DFT results

At the BEEF-vdW level, a (101) film of Ag2In (about 8 Å thick ({610} on the underlying cubic axes)) shows an electron work function of 4.42 eV.

According to HSE03, the (110) surface plane of Ti2VSn (P4/mmm, #123) (9.3 Å film) has an electron work function of 4.57 eV.

At the LDA level, the (110) surface plane of YSc4 (I4/m, #87) (15.5 Å film) shows an electron work function of 3.22 eV.

According to r²SCAN, the (11-20) surface plane of NbAuAl (P-6m2, #187) (13.1 Å film) has an electron work function of 4.67 eV.

At the LDA level, a (110) film of TiW2Mn (about 9 Å thick) shows an electron work function of 4.96 eV.

According to PBEsol, the (110) surface plane of Sc3Pd2Cu (P4/mmm, #123) (4.6 Å film) has an electron work function of 3.43 eV.

At the r²SCAN level, the (110) surface of Nb3W2Mo (P4mm) (9.0 Å film) shows an electron work function of 4.53 eV.

At the rVV10 level, a sheet of Hf2TiTe6 (C2/m) (1 layer) shows an electron work function of 4.92 eV.

At the HISS level, the (110) surface plane of PdAgZn2 (Fm-3m, #225) (8.7 Å film) shows an electron work function of 4.69 eV.

At the HSE06 level, the (001) surface plane of MnSb2 (manganese diantimonide) (Pa-3, #205) (12.9 Å film) (remark: doubtful) shows an electron work function of 4.17 eV.

According to PBEsol, the (10-11) surface of Ti2In2N (R-3m) (8.1 Å film) has an electron work function of 3.56 eV.

At the PBEsol level, the (11-20) surface of Sc2C (R-3m) (13.2 Å film) shows an electron work function of 2.84 eV.